Task: estimate the DFT (r2SCAN) result for monoclinic Ce<sub>2</sub>UNpN<sub>4</sub> in P2/m.
Answer: states at the Fermi level per eV per atom of its element (N 2p) 0.022

Q: What does DFT (r2SCAN) give for monoclinic SrAs<sub>2</sub>P in C2/m?
A: The mean Bader charge (Sr) is 1.45 e, the mean Bader charge (As) is -0.58 e and the mean Bader charge (P) is -0.29 e.

Q: What does DFT (r2SCAN) give for hexagonal SrPt<sub>3</sub>Ge<sub>2</sub> in P6<sub>3</sub>/mmc?
A: The field gradient Vzz (Sr) is -2.46 ×10²¹ V/m², the field gradient's asymmetry (Sr) is 0.00, the quadrupole coupling size (Sr) is 18.1 MHz, the highest NQR line (Sr) is 3.02 MHz, the field gradient Vzz (Ge) is 7.84 ×10²¹ V/m² and the field gradient's asymmetry (Ge) is 0.00.

Task: estimate the DFT (r2SCAN) result for hexagonal Sc<sub>3</sub>IrGa<sub>3</sub>Si<sub>2</sub> in P-62m.
Answer: resistivity times mean free path along worst axis 34.3 ×10⁻¹⁶ Ω m²